Crystal; Space group; System; expt.; Theory; Result
Li5CuSn2; I-42d; -; -; DFT (r2SCAN); "mass per unit volume 4.23 g/cc; decomposition energy (negative if stable) 18 meV per atom; E_coh per atom 2.65 eV per atom; density of states at the Fermi level 0.30 per eV per atom"
RuSb3Zr5; P63/mcm, No. 193; -; -; DFT (r2SCAN); "mass per unit volume 7.98 g/cc; decomposition energy (negative if stable) 82 meV per atom; E_coh per atom 5.43 eV per atom; density of states at the Fermi level 0.94 per eV per atom"
I2N2ThZr; Pmmn, No. 59; -; -; r2SCAN+rVV10; "mass per unit volume 6.60 g/cc; decomposition energy (negative if stable) 25 meV per atom; E_coh per atom 5.94 eV per atom"
HfOF2; P4/mmm; -; -; DFT (r2SCAN); "mass per unit volume 5.69 g/cc; decomposition energy (negative if stable) 163 meV per atom; E_coh per atom 6.55 eV per atom"
Ba3Br10Pb2; Pnma, No. 62; -; -; r2SCAN+rVV10; "mass per unit volume 5.58 g/cc; decomposition energy (negative if stable) 8 meV per atom; E_coh per atom 3.79 eV per atom"
CsCuCdI6; P2; -; -; r2SCAN+rVV10; "mass per unit volume 4.68 g/cc; decomposition energy (negative if stable) 77 meV per atom; E_coh per atom 2.30 eV per atom"
C2SiZr3; P63/mmc, No. 194; -; -; DFT (r2SCAN); "mass per unit volume 5.93 g/cc; decomposition energy (negative if stable) 76 meV per atom; E_coh per atom 7.08 eV per atom; density of states at the Fermi level 0.28 per eV per atom"
AgH2Li3; P-3m1, No. 164; -; -; vdW-DF3-opt2; "mass per unit volume 3.35 g/cc; decomposition energy (negative if stable) 49 meV per atom; density of states at the Fermi level 0.13 per eV per atom"
CaN3Ti2; P-3m1, No. 164; -; -; DFT (r2SCAN); "mass per unit volume 4.56 g/cc; decomposition energy (negative if stable) 12 meV per atom; density of states at the Fermi level 0.29 per eV per atom"
Li2MoO3S; Pmn21, No. 31; -; -; r2SCAN+rVV10; "mass per unit volume 2.80 g/cc; decomposition energy (negative if stable) 122 meV per atom; E_coh per atom 4.90 eV per atom"
Ca3Sn4Te7; R3, No. 146; -; -; r2SCAN+rVV10; "mass per unit volume 5.48 g/cc; decomposition energy (negative if stable) 34 meV per atom; E_coh per atom 3.67 eV per atom"
O4Pr4SeTe; P4/mmm, No. 123; -; -; DFT (r2SCAN); "mass per unit volume 6.56 g/cc; decomposition energy (negative if stable) 22 meV per atom"
Ge2K2O7Si2; P-3m1, No. 164; -; -; DFT (r2SCAN); "mass per unit volume 3.39 g/cc; decomposition energy (negative if stable) -33 meV per atom; E_coh per atom 5.35 eV per atom"
GaInNa2Te4; I-4, No. 82; -; -; r2SCAN+rVV10; "mass per unit volume 4.39 g/cc; decomposition energy (negative if stable) 24 meV per atom; E_coh per atom 2.94 eV per atom"
gold(I) iodide; Cmme, No. 67; -; "AuI (P42/ncm): cohesive energy 117.4 kcal/mol (298 K); AuI (tetragonal, P42/ncm): density 8.25 g/cm³"; r2SCAN+rVV10; "mass per unit volume 8.36 g/cc; decomposition energy (negative if stable) 6 meV per atom; E_coh per atom 2.66 eV per atom"
SbTeTh; P4/nmm, No. 129; -; -; rev-vdW-DF2; "mass per unit volume 8.96 g/cc; decomposition energy (negative if stable) -53 meV per atom; density of states at the Fermi level 0.49 per eV per atom"
NiAs-type vanadium phosphide; P63/mmc, No. 194; NM calculation; VP (P63/mmc): density 5 g/cm³ (X-ray); DFT (r2SCAN); "mass per unit volume 5.12 g/cc; E_coh per atom 4.92 eV per atom; density of states at the Fermi level 0.606 per eV per atom"
PbLaAlS4; P21; -; -; DFT (r2SCAN); "mass per unit volume 4.83 g/cc; E_coh per atom 4.69 eV per atom"
AlGe3Mg2Pt3; I-4m2, No. 119; -; -; DFT (r2SCAN); "mass per unit volume 8.99 g/cc; decomposition energy (negative if stable) 27 meV per atom; E_coh per atom 4.62 eV per atom; density of states at the Fermi level 0.38 per eV per atom"
MgRhCd; I4mm; -; -; DFT (r2SCAN); "mass per unit volume 7.83 g/cc; decomposition energy (negative if stable) 40 meV per atom; E_coh per atom 3.06 eV per atom; density of states at the Fermi level 0.28 per eV per atom"
NaCl-type tin monoselenide; -; -; SnSe (Pnma): density 6.179 g/cm³ (273 K); vdW-DF-cx; "mass per unit volume 6.16 g/cc; decomposition energy (negative if stable) 7 meV per atom; density of states at the Fermi level 0.02 per eV per atom"
AgCd; Pm-3m, No. 221; -; -; DFT (r2SCAN); "mass per unit volume 9.78 g/cc; decomposition energy (negative if stable) -4 meV per atom; E_coh per atom 2.03 eV per atom; density of states at the Fermi level 0.25 per eV per atom"
MgSc2O4; Pnma; -; -; DFT (r2SCAN); "mass per unit volume 3.88 g/cc; decomposition energy (negative if stable) 167 meV per atom; E_coh per atom 6.46 eV per atom"
FeSbTe; P21/c, No. 14; NM calculation; FeSbTe (arsenopyrite type, P21/c): density 7.97 g/cm³ (298 K, X-ray density); DFT (r2SCAN); "mass per unit volume 8.29 g/cc; E_coh per atom 3.13 eV per atom"
CdP8Sn3; R-3, No. 148; -; -; DFT-PBEsol; "mass per unit volume 4.79 g/cc; density of states at the Fermi level 0.33 per eV per atom"
Al2CaSe4; Imma, No. 74; -; -; DFT (r2SCAN); "mass per unit volume 3.83 g/cc; decomposition energy (negative if stable) 6 meV per atom; E_coh per atom 4.17 eV per atom"
Br2Mo4O11; C2, No. 5; -; -; r2SCAN+rVV10; "mass per unit volume 4.23 g/cc; decomposition energy (negative if stable) 21 meV per atom; E_coh per atom 5.31 eV per atom"
SiBr2; Cmcm; -; -; r2SCAN+rVV10; "mass per unit volume 3.17 g/cc; E_coh per atom 3.28 eV per atom"
BPS4; I222; -; density 1.98 g/cm³ (α, orthorhombic, experimental, not X-ray); optB86b-vdW; "mass per unit volume 2.19 g/cc; decomposition energy (negative if stable) -14 meV per atom"
Ba2RuH5; I4mm; -; -; DFT (r2SCAN); "mass per unit volume 4.90 g/cc; E_coh per atom 3.31 eV per atom; density of states at the Fermi level 0.111 per eV per atom"
CrInS3; R3c, No. 161; -; -; DFT (r2SCAN); "mass per unit volume 4.49 g/cc; decomposition energy (negative if stable) 57 meV per atom; E_coh per atom 3.80 eV per atom"
FeNi2P2; C2/m; -; -; DFT (r2SCAN); "mass per unit volume 6.40 g/cc; decomposition energy (negative if stable) 293 meV per atom; E_coh per atom 4.35 eV per atom; density of states at the Fermi level 0.39 per eV per atom"